We ran r2SCAN on HSE06 geometries on a substitutional Na impurity at the Ga site in wurtzite GaN [P6_3mc, hexagonal] (charge -1, spin 1/2, about Cs symmetry, nucleus: Ga with 4 N at 1.94 to 1.96 Å, 3.44 Å from the atom with the most spin, mean of 2 alike) and found that its e²qQ/h for ⁶⁹Ga is 3.99 MHz and its integrated spin magnetization in the atom's Voronoi volume is -0.001 electrons.